Crystal & System & Theory & Remark & Result \\
\hline
Be on Ru's site in amorphous Ru50Zr50 & mean over sites & RPBE on r²SCAN geometries & not checked against measurements; a learned potential made the glass; sites were chosen for an easy hop of the host's atom & binding energy to a neighboring Ru vacancy (positive = attractive) -0.16 eV; barrier to jump into a neighbouring Ru vacancy 1.28 eV \\
Nb on Ru's site in amorphous Ru50Ta50 & mean over sites & DFT (r2SCAN) & not checked against measurements; a learned potential made the glass; only 1 site gave a value; sites were chosen for an easy hop of the host's atom & binding energy to a neighboring Ru vacancy (positive = attractive) -0.07 eV \\
Ru-site Ga in amorphous Ru$_{70}$Ta$_{30}$ & mean over sites & RPBE on r²SCAN geometries & not checked against measurements; a learned potential made the glass; sites were chosen for an easy hop of the host's atom & binding energy to a neighboring Ru vacancy (positive = attractive) 0.26 eV; barrier to jump into a neighbouring Ru vacancy 0.14 eV \\
Ru-site Bi in amorphous Ru$_{50}$Zr$_{50}$ & mean over sites & RPBE on r²SCAN geometries & not checked against measurements; a learned potential made the glass; sites were chosen for an easy hop of the host's atom & binding energy to a neighboring Ru vacancy (positive = attractive) 0.35 eV \\
Ru-site Bi in amorphous Ru$_{70}$Ta$_{30}$ & mean over sites & RPBE on r²SCAN geometries & not checked against measurements; a learned potential made the glass; only 1 site gave a value; sites were chosen for an easy hop of the host's atom & binding energy to a neighboring Ru vacancy (positive = attractive) 0.76 eV; barrier to jump into a neighbouring Ru vacancy 0.30 eV \\
Ru-site Na in amorphous Ru$_{80}$P$_{20}$ & mean over sites & DFT (r2SCAN) & not checked against measurements; a learned potential made the glass; only 2 sites gave a value; sites were chosen for an easy hop of the host's atom & binding energy to a neighboring Ru vacancy (positive = attractive) 0.38 eV \\